First-principles data

[Zr(C₆H₆NO₆)(OH)(H₂O)₃] species in an aqueous medium, dodecahedral, singlet, ligand bound by 1 amine N and 3 carboxyl O; ligand, in any protonation state: nitrilotriacetate
functional: B3LYP-D4/C-PCM with no outer waters
shortest bond length from Zr to the ligand's carboxyl O: 2.146 Å
longest bond length from Zr to the ligand's carboxyl O: 2.179 Å
bond length from Zr to the ligand's amine N: 2.474 Å
bond length from Zr to hydroxide: 2.011 Å
shortest bond length from Zr to water: 2.289 Å
longest bond length from Zr to water: 2.379 Å